Calculations on TaVGe (Imma) with HSE06 hybrid DFT yield a D(E) averaged from about 0.4 eV below to about 0.4 eV above E_F of 0.440 states/eV per atom.